{"compound": "sulfur diffusion along the (001) Σ5 twist boundary in fcc Rh", "method": "r²SCAN", "remark": "this method missed its lab check", "segregation energy relative to the most stable site in bulk Rh (negative = favourable) [eV]": -1.36}